DFT results

amorphous indium zinc oxide with an atomic In:Zn ratio of 1:2, O atom (neighbours Zn at 2.00 Å (which has 4 O), Zn at 2.01 Å (4 O), Zn at 2.06 Å (4 O), In at 2.06 Å (4 O); 2.26 Å from the defect) at an O vacancy (charge +2; the missing O was bonded to 2 In and 2 Zn; nearest metals Zn at 2.2 Å, In at 2.5 Å, In at 2.6 Å, Zn at 2.7 Å and Zn at 3.1 Å), 1 eV broadening, energy scale calibrated to ZnO's measured peak; LAK with a full core hole on r²SCAN geometries (remark: not checked against measurements; a learned potential made the glass); peak cross-section of the O K-edge absorption (1st of 2 peaks) 1.18 Mb; peak cross-section of the O K-edge absorption (2nd of 2 peaks) 0.48 Mb